{"compound": "trigonal Ta3Si5C8", "space_group": "P3m1, #156", "system": "substitutional N impurity at the C site (N(C)) (site 3 of 8), 3.12% N", "method": "r2SCAN", "a [Å]": 3.166, "c lattice constant [Å]": 21.67, "average bond length at the dopant site (4 nearest neighbors) [Å]": 1.991, "atomic volume change ΔΩ/Ω0 [%]": -0.344}
{"compound": "(001)-oriented tetragonal TiZr4C5 surface", "space_group": "I4/mmm, #139", "system": "11.5 Å film", "method": "HSE06", "remark": "doubtful: it includes the strain energy of another functional's geometry", "surface energy [J m⁻²]": 1.72}
{"compound": "tetragonal NiVSrAs2", "space_group": "I-4m2, #119", "method": "r2SCAN", "a [Å]": 3.972, "c lattice constant [Å]": 12.53}
{"compound": "tetragonal Al2NiRu", "space_group": "P4/mmm, #123", "method": "r2SCAN", "density of states N(E) averaged over approximately EF ± 0.4 eV [states/eV per atom]": 0.249}
{"compound": "tetragonal AlZn3Pt4Sr2", "space_group": "P-4m2, #115", "system": "neutral Zn-on-Pt antisite defect (Zn(Pt)) (site 1 of 3), 40-atom cell, from the pure elements", "method": "r2SCAN+SOC", "remark": "doubtful: it includes the strain energy of another functional's geometry", "defect formation enthalpy ΔHf [eV]": 1.27}
{"compound": "(11-20)-oriented rhombohedral Sr2AsCl surface", "space_group": "R-3m, #166", "system": "8.9 Å film", "method": "HSE06", "theoretical minimum direct band gap [eV]": 1.574}
{"compound": "monoclinic AlIn5P4Sb2", "space_group": "Cm, #8", "method": "SOGGA", "ΔEf [eV atom⁻¹]": -0.10}
{"compound": "monoclinic Mo4VTi7Zr4", "space_group": "C2/m, #12", "system": "far pair", "method": "HISS", "remark": "doubtful: the cells may differ in a second way, such as a distortion that only some of them made, so their differences needn't come from the stated change", "density of states N(E) averaged over approximately EF ± 0.4 eV [states/eV per atom]": 0.966}